Within DFT-PBE, orthorhombic PdPtCo2 (Cmmm) (+2% uniaxial strain parallel to [001]) is found to have a volume of 14 Å³/atom.
Within PET-OMat-S+D3(BJ) (machine-learned potential), Ca2TiGeN4 (I-4) (-2% biaxial strain in the (001) plane) is found to have a volume of 14 Å³/atom.
Within PET-OMAD-S (machine-learned potential), tetragonal SnGe3 (P-4m2) (+2% isotropic strain within the (100) plane) is found to have a volume of 26 Å³/atom.
Within DFT-PBEsol, orthorhombic TiZrV2N4 (Pmm2) is found to have a volume of 10 Å³/atom.